Calculations on As on N's site in Al7BN8 (Cm) (an ordered alloy, on the 2a site with 1 B + 3 Al neighbours at a mean 1.83 Å) with DFT-HSE06 (remark: this charge state isn't settled) yield a dNN(As–N) at q = +6 of 1.84 Å, a magnitude of the As displacement from its lattice site for defect charge +6 of 1.65 Å, a dNN(As–N) at q = +2 of 2.00 Å, a magnitude of the As displacement from its lattice site for defect charge +2 of 0.24 Å, a dNN(As–B) at q = 0 of 2.00 Å and a magnitude of the As displacement from its lattice site for defect charge 0 of 0.05 Å.